When Sc$_4$PtAg$_3$ in P4/mmm, tetragonal is calculated with DFT (r2SCAN), the E$_{form}$ is -0.5 eV per atom.
When K$_2$Pu$_3$O$_8$(SeO$_3$)$_2$ in P$\bar{1}$, triclinic is calculated with DFT (r2SCAN), the E$_{form}$ is -2.2 eV per atom.
We ran DFT (r2SCAN) on FeRuIr$_4$ in Pmmm, orthorhombic and found that its E$_{form}$ is 0.0 eV per atom.
We ran r²SCAN+U on MgNiGe$_2$O$_6$ in P2$_1$/c, monoclinic and found that its E$_{form}$ is -2.0 eV per atom.
When ErScS$_3$ in Pnma, orthorhombic is calculated with DFT (r2SCAN), the E$_{form}$ is -2.3 eV per atom.
When CaThB$_8$ in Cmmm, orthorhombic is calculated with DFT (r2SCAN), the E$_{form}$ is -0.6 eV per atom.
We ran DFT (r2SCAN) on GdThB8 in Cmmm and found that its E$_{form}$ is -0.6 eV per atom.
When Nd$_2$Ir$_3$Ge$_5$ in Ibam, orthorhombic is calculated with DFT (r2SCAN), the E$_{form}$ is -0.8 eV per atom.
We ran r²SCAN+rVV10 on GaI (gallium monoiodide) in I4/mmm, tetragonal and found that its E$_{form}$ is -0.2 eV per atom.
When UCe₂Rb₃S₆ in C2/m is calculated with r²SCAN+rVV10, the E$_{form}$ is -2.0 eV per atom.
When MnCo$_2$GaN in P4/mmm, tetragonal is calculated with DFT (r2SCAN), the E$_{form}$ is -0.2 eV per atom.
When MgAgIn in P$\bar{6}$2m, hexagonal is calculated with DFT (r2SCAN), the E$_{form}$ is -0.1 eV per atom.
We ran DFT (r2SCAN) on Y$_2$Sc$_6$O in I4/mmm, tetragonal and found that its E$_{form}$ is -0.6 eV per atom.
We ran DFT (r2SCAN) on EuTl$_2$ in P6$_3$/mmc, hexagonal and found that its E$_{form}$ is -0.4 eV per atom.
When Pd$_8$BiTe$_2$ in Cm, monoclinic is calculated with DFT (r2SCAN), the E$_{form}$ is -0.3 eV per atom.
We ran r²SCAN+rVV10 on GaMnSr₂Te₅ in Cmc2₁ and found that its E$_{form}$ is -1.1 eV per atom.
We ran DFT (r2SCAN) on Y$_2$Pd$_4$GeSi$_3$ in P$\bar{4}$m2, tetragonal and found that its E$_{form}$ is -0.9 eV per atom.
When Nb$_7$O$_{13}$ in P$\bar{1}$, triclinic is calculated with DFT (r2SCAN), the E$_{form}$ is -2.7 eV per atom.
We ran DFT (r2SCAN) on LaCuGa5 in P4/mmm and found that its E$_{form}$ is -0.3 eV per atom.
We ran DFT (r2SCAN) on La$_5$Ga$_2$As in I4/mcm, tetragonal and found that its E$_{form}$ is -0.8 eV per atom.
We ran DFT (r2SCAN) on ordered Hf$_{1.5}$Zr$_{0.5}$N in P$\bar{3}$m1, trigonal and found that its E$_{form}$ is -1.4 eV per atom.
We ran r²SCAN+rVV10 on C$_{16}$H$_{16}$BClFeO$_3$ in P$\bar{1}$, triclinic and found that its E$_{form}$ is -0.2 eV per atom.
When RbHfF$_5$ in Cmce, orthorhombic is calculated with DFT (r2SCAN), the E$_{form}$ is -3.9 eV per atom.
We ran DFT (r2SCAN) on AlSiAs$_3$ in Pnma, orthorhombic and found that its E$_{form}$ is -0.2 eV per atom.
When NbPdAu$_2$ in P4/mmm, tetragonal is calculated with DFT (r2SCAN), the E$_{form}$ is -0.2 eV per atom.
When Tl3La2BiSe6 in C2/m is calculated with r²SCAN+rVV10, the E$_{form}$ is -1.3 eV per atom.
When C12H12ClN3O5 in P-1 is calculated with r²SCAN+rVV10, the E$_{form}$ is -0.2 eV per atom.
When TaPt in P4/mmm, tetragonal is calculated with DFT (r2SCAN), the E$_{form}$ is -0.7 eV per atom.
When Sc4InSbO in Cmcm is calculated with DFT (r2SCAN), the E$_{form}$ is -1.4 eV per atom.
When MnTi$_2$SbO$_8$ in Cmmm, orthorhombic is calculated with r²SCAN+U, the E$_{form}$ is -2.6 eV per atom.
We ran DFT (r2SCAN) on Au$_2$Zn$_3$Ga in Pmc2$_1$, orthorhombic and found that its E$_{form}$ is -0.2 eV per atom.
When La$_3$Ga$_8$Al$_3$ in Immm, orthorhombic is calculated with DFT (r2SCAN), the E$_{form}$ is -0.5 eV per atom.